Experimentally, ZrO2 (phase not stated) has an electron affinity of 2.5 eV. Calculations on the polar orthorhombic zirconium(IV) oxide(100) surface (10.6-Å-thick slab) with BLYP yield an electron affinity of 3.2 eV.

Calculations on a 2D sheet of Bi2Te2Se (space group R-3m, No. 166) (2 ML) with LDA yield an electron affinity of 4.7 eV.

Measurements on CdS (P63mc) find an electron affinity of 4.5 eV. With GGA-PBE, we obtain for the (11-20) surface of CdS (space group P63/mmc) (3.8 Å film) an electron affinity of 4.4 eV.

Calculations on the ordered Zr0.5Ti0.5O2(100) surface (space group Pmn2_1, No. 31) (5.8-Å-thick slab) with HSE yield an electron affinity of 2.9 eV.

Calculations on the (11-20) surface of NaSnN (space group P63mc) (10.0 Å film) with GGA-PBEsol yield an electron affinity of 2.8 eV.

Measurements on SrTiO3 (Pm-3m) find an electron affinity of 3.9 eV. Calculations on the antiferrodistortive strontium titanium trioxide(100) surface (8.2-Å-thick slab) with LDA yield an electron affinity of 4.0 eV.

Calculations on a 2D sheet of ordered H2Mg0.5Cd0.5O2 (space group C2/m, No. 12) (1L nanosheet) with PBE+D3(BJ) yield an electron affinity of 1.7 eV.

In experiments on SnO (P4/nmm), the electron affinity is 3.8 eV (printed film about 4 nm thick, UPS). With LDA, we obtain for a 2D sheet of tin(II) oxide (SnO) (space group Pnma, No. 62) (2 ML) an electron affinity of 3.4 eV.

With r²SCAN+rVV10, we obtain for a sheet of Mg4H2O5 (space group P-3m1) (1 layer) an electron affinity of 0.6 eV.

As measured, the (110) surface of GaP (F-43m) has an electron affinity of 3.45 eV (single crystal, (110) face, cleaved surface, approximate preliminary value, photoemission). With PBE+D4, we obtain for a (110) slab of gallium monophosphide (GaP) (7.7-Å-thick slab) an electron affinity of 4.2 eV.

With GGA-PBE, we obtain for the (11-20) surface of Zn5SSe4 (space group R3m) (4.0 Å film) an electron affinity of 3.4 eV.

Calculations on a N dopant on an O site (site 3 of 3) in a sheet of SbAsO4 (1 in every 16 substituted) with HSE06@PBE yield an electron affinity of 4.8 eV.

In experiments on Ta2O5 (phase not stated), the electron affinity is 3.3 eV. Calculations on the B-ditantalum pentoxide(001) surface (space group C2/c, No. 15) (5.4-Å-thick slab) with LDA yield an electron affinity of 5.2 eV.

Calculations on a neutral In-on-Bi antisite in a sheet of BiInSe3 (35-atom cell) with GGA-PBEsol (remark: doubtful) yield an electron affinity of 4.7 eV.

With r²SCAN, we obtain for a 2D sheet of arsenous iodide (AsI3) (space group P-31m, No. 162) (4 ML) an electron affinity of 4.1 eV.

Calculations on a 2D sheet of MoSeTe (space group P6_3mc, No. 186) (4 ML) with LDA (remark: doubtful) yield an electron affinity of 5.5 eV.